1. Al3As5In3P in R3, mercury incorporated on the aluminum sublattice (site 3 of 3), site fraction 1/6: DFT (r2SCAN) lattice constant a 7.172 Å, lattice constant c 20.61 Å, mean distance from the doped site to its 4 nearest neighbours 2.637 Å, change in volume per atom 1.534 %
2. HfTa2C2 in Immm, (010) surface, 8.6 Å film: r2SCAN+D3(BJ)+SOC work function 3.8 eV
3. Ba3FeO6Sb2 in P-3m1: DFT-PBEsol (remark: not the ground state) formation energy -1.9 eV/atom
4. SeTi3 in P1, tellurium incorporated on the selenium sublattice, site fraction 1/8: DFT-PBEsol (remark: doubtful: it relaxed to a cell whose proportions differ from the given one's by over 8%) density of states within about 0.4 eV of the Fermi level 0.876 states/eV per atom
5. Pt2Si3Ti3 in Cmcm: HSEsol density of states within about 0.4 eV of the Fermi level 0.405 states/eV per atom
6. MAX-phase GaNTi2: DFT-PBEsol density of states within about 0.4 eV of the Fermi level 0.428 states/eV per atom
7. MoNbP3Ta in Cm, (010) face, film thickness 9.8 Å: DFT (r2SCAN) mean distance to the nearest neighbour 2.451 Å, distance between the film's outermost nuclei 8.408 Å, shortest distance between two atoms 2.364 Å
8. Mg3SeTe2 in Immm: LAK (remark: doubtful) electron effective mass 0.24 m_e
9. MoO4Ta in Cmmm, (100) face, film thickness 10.4 Å: HISS (remark: doubtful: it includes the strain energy of another functional's geometry) surface energy 0.8 J/m2
10. Al2AsIn3P4 in C2, (100) face, film thickness 13.6 Å: DFT (r2SCAN) calculated band gap 0.7 eV
11. IrN3Sr3 in P6_3/m, neutral strontium-site vacancy, simulation box of 28 atoms: DFT (r2SCAN) density of states within about 0.4 eV of the Fermi level 0.608 states/eV per atom
12. Cu2Se4SnTl2 in Fmm2, (110) face, film thickness 16.0 Å: DFT (LDA) (remark: doubtful: the cells may differ in a second way, such as a distortion that only some of them made, so their differences needn't come from the stated change) calculated smallest direct gap 0.591 eV